With HSE06, we obtain for interstitial H near the interface of nitrided SiO2 on 4H-SiC(11-20) (3.8 Å into the 4H-SiC from interface 2, bonded to 1 C + 1 Si at charge +1, bonded to 3 Si at charge -1) (remark: one site in one model; a metastable level; this method missed its lab check; includes rebonding) a vertical (0 → -1) level relative to the valence band maximum of 4H-SiC of 2.08 eV, a reorganisation energy released in charge state -1 after vertical charge transition from 0 of 0.92 eV, a vertical (-1 → 0) level relative to the valence band maximum of 4H-SiC of 0.53 eV, a reorganisation energy released in charge state 0 after vertical charge transition from -1 of 0.64 eV and a configuration coordinate displacement ΔQ for the 0/-1 transition of 2.7 amu^½ Å.